Simulation summary

* α-cristobalite SiO2 cut along the (101) plane and hydroxylated to 4.9 Q³ Si–OH groups per nm², etch step (*O)TiF3 + HF(g) + H2O(g) → *OH + H2O(g) + TiF4(g) (HF breaking the last Ti-O back bond, with H2O as the proton's relay; once the site has reacted with 2 HF; Ti in place of the reacting Si atom; the site also has a dative bond to *OH), 1.63 nm² cell: HSE06-D3(BJ)//r²SCAN+rVV10 (remark: not checked against measurements) co-adsorption energy of the two reactant molecules (negative if bound) -1.18 eV, ΣE(isolated products) − ΣE(isolated reactants) 0.36 eV, net energy change from separated reactants to separated products at the best site located 0.28 eV, energy change on forming the adsorbed products from the separated reactants -1.43 eV, E_des (both gaseous products together) 1.79 eV
* Si(100)-(2×1):H with one H on each dimer atom, etch step (*Si)2SiF2 + HF(g) + NH3(g) → (*Si)SiF3 + *SiH + NH3(g) (HF breaking the Si-Si back bond, with NH3 as the proton's relay; once the site has reacted with 1 HF), 1.18 nm² cell: rev-vdW-DF2//r²SCAN+rVV10 (remark: not checked against measurements) co-adsorption energy of both molecules before reaction (negative if bound) -0.95 eV, energy change of reaction, separated reactants to products after desorption -1.11 eV, energy of the adsorbed product state with respect to the separated reactants -1.31 eV, product desorption energy 0.21 eV
* amorphous Si3N4 with 4.3 NH2 and 4.3 NH per nm², etch step (*N)3Si(NH2) + HF(g) + H2O(g) → (*N)3SiF + H2O(g) + NH3(g) (HF replacing NH2, with H2O as the proton's relay), at the Si that starts bonded to N at 1.72, N at 1.75, N at 1.77 and N at 1.77 Å, whose 1.72 Å bond breaks, 1.16 nm² cell: rev-vdW-DF2//r²SCAN+rVV10 (remark: not checked against measurements; one patch of a glass that a learned potential made; one site of one small amorphous model; the surface is metastable, as it has a lower form) co-adsorption energy of the two reactant molecules (negative if bound) -1.58 eV
* Si0.5Ge0.5(100)-(2×1), with one H on each dimer atom, etch step (*Ge)(*GeH)(*Si)SiH + HF(g) + H2O(g) → (*Ge)(*GeH)(*Si)SiF + H2(g) + H2O(g) (HF replacing H, with H2O as the proton's relay), at a site where one Si atom starts bonded to H at 1.49, Si at 2.36, Ge at 2.40, Ge at 2.45 Å, 1.22 nm² cell: ωB97M-V//r²SCAN+rVV10 (remark: not checked against measurements; one random arrangement of the alloy) co-adsorption energy of both molecules before reaction (negative if bound) -0.73 eV, energy change of reaction, separated reactants to products after desorption -0.96 eV, energy of the adsorbed product state with respect to the separated reactants -1.38 eV, combined desorption energy of the two gas-phase products 0.42 eV